Computed values

Formula  Space group  System  Method  Average volume per atom [Å^3/atom]
PbSiGe$_6$  Amm2  +1.6% uniaxial strain along [010]  GFN1-xTB (tight binding)  26.2